Calculated properties

r2SCAN+rVV10 run on Bi2TlTe4(10-11) surface (R-3m, No. 166) finished: γ_surf = 0.29 J/m²
r2SCAN+rVV10 run on Mo2LaKO8(110) surface (C2/m, No. 12) finished: γ_surf = 0.62 J/m²
DFT-r2SCAN run on Ir3Co(110) surface (Pm-3m, No. 221) finished: γ_surf = 2.67 J/m²
DFT-r2SCAN run on GaLaTe2(011) surface (Pmc21, No. 26) (remark: perhaps lowered by a distortion) finished: γ_surf = 0.44 J/m²
r2SCAN+U run on GaFe4Y3O12(101) surface (I-42d, No. 122) (remark: may be polar) finished: γ_surf = 1.54 J/m²
r2SCAN+rVV10 run on Hg12Mg3CuS16(110) surface (I-43m, No. 217) finished: γ_surf = 0.45 J/m²
DFT-r2SCAN run on GaCu2Na(0001) surface (R-3m, No. 166) finished: γ_surf = 0.49 J/m²
DFT-r2SCAN run on In3Rh4Nd2(021) surface (Cmce, No. 64) finished: γ_surf = 1.28 J/m²
DFT-r2SCAN run on V3Ti2C4(201) surface (C2/m, No. 12) finished: γ_surf = 2.38 J/m²
r2SCAN+rVV10 run on Ga2Se5 (C2), (001) surface finished: γ_surf = 0.20 J/m²
DFT-r2SCAN run on Nb5Ge3C (P63/mcm), (11-20) surface finished: γ_surf = 2.10 J/m²
r2SCAN+rVV10 run on Sc2RhGa (P4/mmm), (103) surface finished: γ_surf = 1.68 J/m²
DFT-r2SCAN run on HgAg2SiO4(101) surface (I-4, No. 82) (remark: perhaps lowered by a distortion) finished: γ_surf = 0.45 J/m²
r2SCAN+rVV10 run on TiSe5(010) surface (Cmcm, No. 63) finished: γ_surf = 0.15 J/m²
DFT-r2SCAN run on Ti2ScN2(001) surface (C2/m, No. 12) finished: γ_surf = 2.20 J/m²
DFT-r2SCAN run on Gd2Ba2O5(101) surface (P4mm, No. 99) finished: γ_surf = 0.66 J/m²